ωB97M-V/SMD//B3LYP-D4 predicts that aqueous-phase Ge–H bond cleavage by H2O in a GeH(GeH₃)F–H cluster representing germanium (3 additional explicit water molecules, pure water, associative mechanism) (remark: this method missed its lab check; no saddle was found, so a constrained structure stands in for it) has an electronic energy of the first transition state relative to the separated reactants (Ge-O forms) of -17.8 kJ/mol.
ωB97M-V/SMD//B3LYP-D4 gives Si–Ge bond oxidation by peracetic acid in water (Si(SiH₃)₂(OH)–GeH₃ cluster model of SiGe) (3 extra explicit H2O, [etchant] = 1 M, multistep oxidation pathway) (remark: this method missed its lab check; ωB97M-V's barriers for Ge and SiGe are far above those from measured etch rates) a gas-phase electronic part of the Gibbs energy barrier at 25 °C of 21.6 kJ/mol, a continuum solvation part of the Gibbs energy barrier at 25 °C of 3.3 kJ/mol, a zero-point part of the Gibbs energy barrier at 25 °C of 3.8 kJ/mol, a thermal enthalpy part of the Gibbs energy barrier at 25 °C of -2.5 kJ/mol and an entropic (-TΔS) part of the Gibbs energy barrier at 25 °C of 61.8 kJ/mol.
r2SCAN on r2SCAN+rVV10 geometries predicts that an m-HfO₂ (1̄11) slab in vacuum (P21/c, 6 cation layers) (clean film with 2 Sc on the Hf sublattice and 1 O vacancy per cell (A = 44 Å²), Sc in the center layers) (remark: not checked against measurements) has a solution energy (taking up bixbyite Sc2O3 and giving off monoclinic HfO2) of 0.767 eV per Sc and a magnitude of the change on doping in the vacuum-level step of 0.13 eV.
HSE06 (partly with r2SCAN force constants) + T-matrix and Boltzmann transport predicts that Mg on Hf's site in monoclinic HfO2 (P21/c) (charge -2, no free-carrier scattering, 1e20 defects/cm³, averaged over directions) (remark: the same calculation in r2SCAN missed its lab check on dopants that give free carriers; the defect's scattering is probably a little low; the host's anharmonic force constants fit less well than usual) has a lattice thermal conductivity at 300 K (with only the defect's force-constant change) of 10.0 W/(m K).
rev-vdW-DF2 gives the reaction CHNH2* → NH2* + CH* on Mo/Si-terminated tetragonal MoSi2(110) (remark: this method missed its lab check) an activation barrier from the adsorbed reactant of 0.51 eV.
rev-vdW-DF2//PBE0-D3(BJ) predicts that the gas-phase reaction Al(CH3CH(CH2)CH3)2(N(CH3)2) → Al(CH3CH(CH2)CH3)(N(CH3)2) + CH3CH(CH2)CH3 (remark: not checked against measurements) has a reaction enthalpy at 298 K of 307.7 kJ/mol.
HSE06-D3(BJ) predicts that the band of the O-H stretch of hydrogen-bonded OH bonded to Si (the lower in wavenumber of 2 such; one mode per cell) on SiO₂ (amorphous, surface OH: 4.1 nm⁻²) (cell covering 1.5 square nanometres) (remark: not checked against measurements; one small patch, and a learned potential made the glass) has an infrared intensity (per cell, field normal to the surface) of 0.1 km/mol.
ωB97M-V//ωB97X-D3(BJ) predicts that the gas-phase reaction WH⁻ → W⁻ + H (remark: not checked against measurements; includes a large, rough spin-orbit shift) has a dissociation energy at 0 K of 2.80 eV.